Simulation summary

[HSE06 on r²SCAN+rVV10 geometries] (La, Al) co-substituted perovskite CaTiO3 (1 La on Ca sites and 1 Al on Ti sites per 8 formula units), single quasi-random supercell, zero stress (remark: not checked against measurements): total energy minus the combined energy of 0.875 CaTiO3 and 0.125 LaAlO3, each in the perovskite structure = 24.3 meV per formula unit